Computed values

PBE0-D3(BJ)//ωB97X-D3(BJ) predicts that gaseous GaMe(NHMe) (name: methyl(methylamido)gallium) (remark: not checked against measurements) has a vertical ionization energy of 7.35 eV, an adiabatic ionization energy of 6.17 eV, a vertical electron affinity of 0.65 eV, an adiabatic electron affinity of 1.12 eV and an anion vertical detachment energy of 1.42 eV.
r²SCAN predicts that an O atom (bonded to 3 In and 1 Zn; 2.23 Å from the defect) at an O vacancy (charge +2; the missing O was bonded to 2 In and 2 Zn; nearest metals Zn at 2.2 Å, In at 2.3 Å, In at 2.4 Å, Zn at 2.5 Å and Zn at 3.4 Å) in InGaZnO₄ in the amorphous phase (remark: such values missed their lab check; a learned potential made the glass) has a quadrupole coupling C_Q of ¹⁷O of 3.59 MHz and a field-gradient asymmetry η of 0.33.
CCSD(T)//ωB97X-D3(BJ) gives the splitting of a free RhCl₂Br molecule into neutral RhCl₂ and Br fragments (remark: not checked against measurements; a ground state's spin is unsure) a bond dissociation energy at 0 K of 1.65 eV.
transition-state theory on HSE06-D3(BJ)//r2SCAN+rVV10 gives tetrakis(dimethylamido)hafnium adsorbed on a full inhibitor layer of 3-hexyne (bound by hexyne + H* → C6H11*; 2.7 per nm²) on amorphous TiO2 with 4.1 OH per nm² (1.46 nm² cell, gas at 10 Pa) (remark: not checked against measurements; one patch of a glass that a learned potential made; with estimated vibrations) a log10 of the equilibrium fractional coverage by the intact molecule, ignoring reactions (250 °C) of -9.5.